First-principles data

Q: What does MACE-MPA-0 (machine-learned potential) give for Ga₂O₃ (space group R3̄, #148)?
A: The Γ-point frequency of the computational cell's topmost phonon branch is 643.8 cm-1.

Task: estimate the MACE-MPA-0 (machine-learned potential) result for LuScY₂O₆ (space group Cm, #8).
Answer: Γ-point frequency of the computational cell's topmost phonon branch 624.8 cm-1

Task: estimate the MACE-MPA-0 (machine-learned potential) result for CsScW₂O₈ (space group P3̄m1, #164).
Answer: Γ-point frequency of the computational cell's topmost phonon branch 949.7 cm-1